- tetragonal Ti2ZrMg (P4mm): r²SCAN interband ε2 (3 eV) 14, interband ε2 (5 eV) 6.7